DFT results

W2S3Se (P-6m2), neutral S vacancy (site 3 of 3), 36-atom cell
functional: PBE+D3(BJ)
avg. 1NN radial relaxation around the defect (+ outward, − inward): -0.029 Å
maximum host-atom displacement: 0.030 Å

CoNiAl2 (P4/mmm, tetragonal), (110)-oriented surface, 8.0 Å thick film
functional: GGA-PBE
density of states N(E) averaged over approximately EF ± 0.2 eV: 0.623 states/eV per atom

CaZnF4 (I41/a), (001) surface, 11.0 Å film
functional: HSE06@PBE
VBM depth below vacuum: 10.3 eV

ScTiN2 (P4/mmm, tetragonal)
functional: SevenNet-0 (machine-learned potential)
mean atomic volume: 10 Å³/atom

Lu3ScAu4Sn4 (P-43m, cubic)
functional: PET-OMAD-S (machine-learned potential)
mean atomic volume: 23 Å³/atom

ordered AlP0.5As0.5 (R3m, rhombohedral)
functional: HSE
computed lowest direct bandgap: 2.981 eV

L10 iron platinum, (110)-oriented surface, 11.4 Å thick film
functional: GGA-PBEsol
surface formation energy: 2.6 J/m²

4H-tin disulfide (P63mc, hexagonal), sheet, 5 ML
functional: PBE+D3(BJ)
remark: doubtful
electron affinity: 5.3 eV
measured: SnS2 (P-3m1): electron affinity = 4.24 eV

RuCuAl2 (P4/mmm, tetragonal)
functional: r²SCAN
density of states N(E) averaged over approximately EF ± 0.2 eV: 0.280 states/eV per atom
average vF: 6.986 10⁵ m/s

Bi5SbTe9, sheet
functional: HSE06@PBE
VBM depth below vacuum: 5.5 eV

LiLaTiO4 (P4/nmm, tetragonal), (100)-oriented surface, 5.6 Å thick film
functional: r²SCAN
electron affinity: 2.5 eV

ScGaS3, neutral Sc vacancy in a sheet, 35-atom cell
functional: GGA-PBE
distance between the outermost atomic planes: 6.084 Å
avg. 1NN radial relaxation around the defect (+ outward, − inward): 0.002 Å
maximum host-atom displacement: 0.124 Å